Computed values

| Compound | Space group | System | Method | Result |
|---|---|---|---|---|
| zirconium rhodium bismuth antimonide (Zr2Rh2BiSb) | #160 | (11-20)-oriented surface, 4.5 Å thick film | PBE | IP 4.1 eV |
| gallium aluminum nitride (GaAl3N4) | #156 | (11-20)-oriented surface, 6.3 Å thick film | PET-MAD-S 1.6+D3(BJ) (machine-learned potential) | surface energy per unit area 2.6 J/m² |